Al1 B3 N4 in #6, -2% [100] uniaxial strain by GLLB-SC => effective mass of electrons 0.64 mₑ
6H-SiC in P63mc, +1% uniaxial strain along [11-20], other dimensions held by WC (remark: doubtful: the k-points may have missed a band edge, or a crossing of bands) => effective mass of electrons 0.50 mₑ [expt.: unstrained SiC (6H, P63mc): electron mass = 0.69 m_e]
AlB7P8 in Imm2 by LAK => effective mass of electrons 0.32 mₑ
Al1 In2 N3 in #15 by LDA => effective mass of electrons 0.26 mₑ
Ca1 Cd1 Mg2 O4 in #8 by SCAN => effective mass of electrons 0.34 mₑ
CuCrS2 in R-3m, -2% uniaxial strain along [0001] by PBEsol => effective mass of electrons 0.75 mₑ
ordered Mg0.5Zn0.5O in #6, ε_biax = -1% in the (010) plane by PBE => effective mass of electrons 0.26 mₑ
AuSO3 in P21/m by r²SCAN+D4 => effective mass of electrons 0.60 mₑ
Al3 As4 In2 P1 in #8 by PBE+D3(BJ) => effective mass of electrons 0.08 mₑ
Ge1 Li2 S3 in #9, shear strain of +1.12% between the [001] and [010] directions by PBE+D3(BJ) (remark: doubtful) => effective mass of electrons 0.63 mₑ
As5 O9 Rb3 in #157 by BLYP => effective mass of electrons 0.64 mₑ
ordered Al0.75In0.25N in #139 by PBEsol (remark: doubtful) => effective mass of electrons 0.33 mₑ
PbSb2O6-type CaSb2O6 by PBE => effective mass of electrons 0.41 mₑ
InGa3Te4 in P3m1 by r²SCAN+D3(BJ) => effective mass of electrons 0.32 mₑ
Ba1 O1 Pb1 S1 in #160, -2% [0001] uniaxial strain by PBE => effective mass of electrons 0.30 mₑ
ordered Ge1.5Si1.5N4 in #174 by PBE => effective mass of electrons 0.36 mₑ
cubic perovskite BaTiO3 by LDA => effective mass of electrons 0.54 mₑ [expt.: BaTiO3 (P4mm): electron mass = 6.5 m_e]
ScCu2GaO4 in P-3m1 by PBE => effective mass of electrons 0.47 mₑ
Al1 As3 In3 P1 in #160 by LDA (remark: doubtful: the gap is so narrow that the bands may be inverted) => effective mass of electrons 0.03 mₑ
ordered Zr0.75Ti0.25O2 in #38, -0.5% [100] uniaxial strain by PBE (remark: doubtful) => effective mass of electrons 2.46 mₑ
ordered W0.5Mo0.5S2, freestanding sheet, both in-plane lattice constants changed by +0.5% by GLLB-SC => effective mass of electrons 0.36 mₑ
ordered AlAs0.75Sb0.25 in #156 by PBE+D3 => effective mass of electrons 0.14 mₑ
GeSnI4, sheet, +0.75% biaxial strain in its plane by PBEsol+D3 => effective mass of electrons 0.26 mₑ
ordered Ge0.75Si0.25O2 in #148, -0.8% [1-100] uniaxial strain by PBE+D3 => effective mass of electrons 0.20 mₑ